DFT results

Within PBE, a slab cut parallel to the (110) plane of WGeSi (about 9 Å thick, with Sn for the outermost Ge) is found to have a density of states within about 0.2 eV of the Fermi level of 0.709 states/eV per atom. A (110) slab of cubic MnFe2Si [Fm-3m] (7.8 Å film) was studied in PBEsol (remark: doubtful), where its net moment equals 0.38 μB per atom. A (010) slab of orthorhombic InGaAlAs3 [Imm2] (8.2 Å film) was studied in PBE0@PBE, where its calculated band gap equals 2.36 eV. Within PBEsol, a (010) slab of monoclinic PtGeO3 [Cc] (17.6 Å film) is found to have an ionization potential of 5.83 eV. Within rVV10, a neutral In-on-Ga antisite defect (In(Ga)) in hexagonal InGaSSe [P-6m2] (32-atom cell) is found to have a calculated widest gap near the Fermi level of 0.310 eV and a calculated gap between filled and empty levels of 0.310 eV. A neutral Ga-on-In antisite defect (Ga(In)) in hexagonal In2GaAlO6 [P-6m2] (30-atom cell, from the pure elements) was studied in LDA, where its defect formation energy equals -0.51 eV. Within LDA, trigonal Ge5Si3 [P3m1] (remark: doubtful: it includes the strain energy of another functional's geometry) is found to have an energy of formation of 0.04 eV per atom. A two-dimensional structure of orthorhombic Ge2NBr [Pmn2_1] (2 layers) was studied in HSE06@PBE, where its calculated smallest direct gap equals 1.616 eV.